DFT results

| compound | case | functional | remark | result |
|---|---|---|---|---|
| β-Si3N4(10-10) with 4.5 NH2/nm² and 4.5 NH/nm² | band of the symmetric N-H stretch of hydrogen-bonded NH2 bonded to Si (2 modes per cell) at the reacting site before the step N-H* + SiMe3(NMe2) → N-SiMe3* + HNMe2, computational cell 1.3 nm² in area | HSE06-D3(BJ) | such values missed their lab check in r2SCAN+rVV10 | intensity-weighted band center in the harmonic approximation 3471 cm⁻¹ |
| non-crystalline In-Zn oxide of metal composition In:Zn = 1:3 | O atom (bonded to 1 In and 3 Zn at 1.94 to 2.15 Å), undefected host, quenched structure no. 7 | LAK on r2SCAN geometries | such values missed their lab check; a learned potential made the glass | ¹⁷O quadrupole coupling constant (C_Q) -1.52 MHz |